Simulation summary

formula & space group & functional & remark & highest-frequency Γ mode without LO–TO splitting [cm⁻¹] \\
\hline
Cd5OS4 & I-4, No. 82 & r2SCAN+rVV10 & without LO-TO splitting & 410 \\